Simulation summary

With PBEsol on HSE06 geometries, we obtain for the point defect Mo_Si in beta-SiC (3C polytype, charge +1, spin 1/2, about D2d symmetry, nucleus: Mo with 4 C at 1.98 Å, part of the defect and with the most spin) (remark: transition-metal guests' couplings missed their lab check; the orbital term is left out, and may be large) an a_iso for molybdenum-95 of 37.5 MHz and a molybdenum-95 axial hyperfine coupling b (A∥ = a + 2b) of 25.7 MHz.